Simulation summary

Formula & Symmetry & System & Method & Remark & Result \\
\hline
monoclinic HfO$_{2}$ & - & relaxation time approximation (RTA), T = 300 K & PBEsol (partly with r²SCAN force constants) + Boltzmann transport (3- and 4-phonon and isotope scattering) & the host's anharmonic force constants fit less well than usual & mean free path below which phonons carry 10% of the heat 3.6 nm; mean free path below which phonons carry 50% of the heat 41 nm; mean free path below which phonons carry 90% of the heat 400 nm \\
[Hf(C$_{2}$H$_{3}$O$_{2}$)(OH)$_{3}$(H$_{2}$O)$_{3}$] (solvent: water) & - & capped octahedral, singlet, ligand bound by 1 carboxyl O; ligand, in any protonation state: acetate & B3LYP-D4/C-PCM with 12 explicit outer waters & - & Hf–O(ligand carboxyl) bond distance (mean) 2.277 Å; d$_{avg}$(Hf–OH) 2.075 Å; mean hafnium–oxygen distance for inner-sphere water ligands 2.272 Å; number of solute–H···OH₂ hydrogen bonds to the outer waters 6; hydrogen-bond number N$_{HB}$ (donor: outer waters, acceptor: solute) 7 \\
Al & No. 225 & freestanding 2.99 nm (100) film, 15-layer slab at 300 K, current in the [001] direction & RPBE on rescaled r²SCAN geometries & not checked against measurements & ballistic conductance per unit width for a Fermi level shift of -0.2 eV 52.3 G₀/nm; ballistic conductance per unit width for a Fermi level shift of -0.1 eV 53.2 G₀/nm; ballistic conductance per unit width for a Fermi level shift of +0.1 eV 55.4 G₀/nm; ballistic conductance per unit width for a Fermi level shift of +0.2 eV 56.6 G₀/nm \\
HN(CH$_{3}$)$_{2}$ adsorbed on C49 TiSi$_{2}$(021) with Si termination (a < c < b setting) & - & - & r²SCAN+rVV10//rev-vdW-DF2 & the same calculation in rev-vdW-DF2 missed its lab check & E$_{ads}$ (negative if bound) -1.24 eV; ΔE$_{form}$ with CH$_{4}$, NH$_{3}$ and H$_{2}$ gases as the energy reference 0.87 eV \\
gaseous benzenethiol (PhSH) & - & C atom (bonded to 2 C and S), free molecule & HSE06 ΔSCF on r²SCAN+rVV10 geometries & - & C 1s core ionization energy (vacuum-level reference, calibrated using one measured peak) 291.21 eV; ΔBE(C 1s) vs. gas-phase CH$_{4}$ (reference C bonded to 4 H) 0.37 eV \\
the gas-phase dissociative electron attachment e⁻ + GeH2(OMe)2 → GeH(OMe)2⁻ + H & - & - & B2GP-PLYP-D3(BJ)//ωB97X-D3(BJ) & not checked against measurements & thermodynamic threshold (T = 0 K) 1.41 eV \\
substitutional Ru at a site 1.2 Å below the Rh(110) surface & - & - & r²SCAN+rVV10 on rescaled rev-vdW-DF2 geometries & the same calculation in rev-vdW-DF2 missed its lab check on pure metals & reaction energy ΔE for host + Ru(s) → Ru-substituted host + Rh(s) 0.02 eV; ΔE$_{seg}$ (this site minus the equivalent site at 5.2 Å depth) -0.01 eV \\
the reaction Hf(NH3)* → Hf* + NH3* on Hf/N-terminated HfN(100) & - & - & r²SCAN+rVV10//rev-vdW-DF2 & this method puts whole depositions too far uphill; the program warned about an electronic state & Δ$_{r}$E for separately adsorbed species 0.08 eV \\
CH$_{3}$NH* dissociation into CH$_{3}$* and NH* on Ni(111) & - & - & harmonic transition-state theory on RPBE//rev-vdW-DF2 & - & lg(k$_{fwd}$/s⁻¹) at 200 °C 0.0; lg(k$_{fwd}$/s⁻¹) at 300 °C 2.3; lg(k$_{fwd}$/s⁻¹) at 400 °C 3.9; common logarithm of the rate constant of the back reaction in s⁻¹ per site, at 300 °C and unit coverages -0.2 \\
gaseous Ru(Me-amd) & - & name: (N,N'-dimethylacetamidinato)ruthenium & ωB97M-V//ωB97X-D3(BJ) & not checked against measurements & anion vertical detachment energy 0.43 eV \\
Ru(CO)$_{4}$ on H/Ru(0001) at an H precoverage of 3.9 atoms/nm² & - & surface cell area 1.02 nm² & rev-vdW-DF2 & a ligand is bound by another atom than usual; an adsorbed state may be short-lived; the search may have missed a lower arrangement of the layer & adsorbate net charge from Bader charge analysis -1.27 e; work function shift upon adsorption 0.56 eV; highest harmonic wavenumber of the adsorbate 2009 cm⁻¹ \\
amorphous In-Ga-Zn-O (In:Ga:Zn = 2:1:1) & - & O atom (bonded to 1 In, 1 Ga and 1 Zn; 2.52 Å from the defect) at interstitial H (charge -1; as a hydroxyl; nearest metals Ga at 2.3 Å, Zn at 2.5 Å, In at 2.7 Å, In at 2.8 Å and Zn at 2.8 Å) & LAK on r²SCAN geometries & such values missed their lab check; a learned potential made the glass; it may ionize in a larger cell; metals trap two of the electrons, and in HSE06 such forms are almost never as stable as charge +1; includes a lasting rearrangement of the glass & ¹⁷O quadrupole coupling constant (C_Q) 4.20 MHz \\